Crystal	Case	Functional	Remark	Result
MAX-phase Ti2GeC	r²SCAN geometry	PBEsol + Boltzmann transport with a constant mean free path	the same calculation in r2SCAN missed its lab check	1/(e·abs(mean RH)) at 295 K 3.52 ×10²² cm⁻³; Hall mobility per nm of mean free path at 295 K 1.39 cm²/(V s)
Langmuir–Hinshelwood step RuCl4* + Si(CH3)3* → RuCl3* + SiCl(CH3)3* on Ru(0001)	-	RPBE//rev-vdW-DF2	this method puts whole depositions too far uphill	reaction energy relative to isolated adsorbed species, without coadsorbate interactions 0.41 eV